1. orthorhombic V₃B₄ [Immm], +2% uniaxial strain along [100]: DFT-PBEsol lowest optical phonon at the zone centre (negative if imaginary) 250.2 cm⁻¹
2. monoclinic NaIn₂GaCl₄ [P2/m]: MACE-MPA-0 (machine-learned potential) lowest optical phonon at the zone centre (negative if imaginary) -30.51 cm⁻¹
3. α-Sr2VO4 [I4/mmm], +2% biaxial strain in the (001) plane: DFT-PBEsol lowest optical phonon at the zone centre (negative if imaginary) 115.6 cm⁻¹
4. tetragonal SrMgSb [I4/mmm], on the lattice of CaMgSb: hybrid DFT (HSE06) lowest optical phonon at the zone centre (negative if imaginary) 70.84 cm⁻¹
5. MnPd5 [P-62m]: PET-OMat-S (machine-learned potential) (remark: not the ground state) lowest optical phonon at the zone centre (negative if imaginary) 96.47 cm⁻¹
6. MgAs2O6 [C2/m]: DFT-PBEsol lowest optical phonon at the zone centre (negative if imaginary) 88.63 cm⁻¹, mean electronic relative permittivity 3.474, long-wavelength refractive index (mean over directions) 1.864
7. KNa2CuO2 [I4mm]: DFT-PBEsol lowest optical phonon at the zone centre (negative if imaginary) 92.86 cm⁻¹
8. tetragonal NbRh₃Ga₂ [P4/mmm], on the lattice of VRh3Ga2: hybrid DFT (HSE06) lowest optical phonon at the zone centre (negative if imaginary) 107.7 cm⁻¹
9. TiAg3 [P63/mmc], -2% biaxial strain in the (0001) plane: DFT (r2SCAN) (remark: doubtful) lowest optical phonon at the zone centre (negative if imaginary) -186.1 cm⁻¹
10. NbNi5 [F-43m], at 2 GPa: DFT-PBEsol lowest optical phonon at the zone centre (negative if imaginary) 98.27 cm⁻¹
11. L12 Ni3Ge [Pm-3m], -1.5% biaxial strain in the (111) plane: hybrid DFT (HSE06) lowest optical phonon at the zone centre (negative if imaginary) 155.3 cm⁻¹
12. rhombohedral Ca₂Pd₃Au [R3̄m]: DFT (r2SCAN) lowest optical phonon at the zone centre (negative if imaginary) 55.20 cm⁻¹